DFT results

[RPBE on rescaled rev-vdW-DF2 geometries] O-atom adlayer on ZrSi2(021) (Si-terminated), axes c < a < b, 9.8 O atoms/nm² (remark: the same calculation in rev-vdW-DF2 missed its lab check on pure metals): mean adsorption energy per O atom (O taken from gaseous H2O minus H2, negative if exothermic) = -0.93 eV
[r2SCAN+rVV10 on rescaled rev-vdW-DF2 geometries] a layer of atomic O on the stepped Ru(10-15) surface, 4.9 O atoms/nm² (remark: the same calculation in rev-vdW-DF2 missed its lab check on pure metals): mean adsorption energy per O atom (O taken from gaseous H2O minus H2, negative if exothermic) = -0.62 eV